Simulation summary

- amorphous Ga-Zn oxide (Ga:Zn = 1:5), Zn atom (bonded to 4 O; 3.00 Å from the defect) at an O vacancy (charge 0; the missing O was bonded to 2 Ga and 1 Zn; nearest metals Ga at 1.6 Å, Ga at 1.8 Å, Zn at 2.5 Å, Zn at 3.0 Å and Zn at 3.4 Å): LAK on r2SCAN geometries (remark: such values missed their lab check; a learned potential made the glass) quadrupole coupling C_Q of ⁶⁷Zn -6.6 MHz
- amorphous In-Zn oxide (In:Zn = 1:2), Zn atom (with a share of the trapped electrons; neighbours O at 1.93 and 1.97 Å; nearest metal Zn at 2.47 Å; 1.83 Å from the defect) at an O vacancy (charge 0; the missing O was bonded to 5 Zn; nearest metals Zn at 1.7 Å, Zn at 1.8 Å, Zn at 2.0 Å, Zn at 2.1 Å and Zn at 2.5 Å): HSE06 on r2SCAN geometries (remark: such values missed their lab check; a learned potential made the glass; it may ionize in a larger cell) quadrupole coupling C_Q of ⁶⁷Zn 42.5 MHz, field-gradient asymmetry η 0.54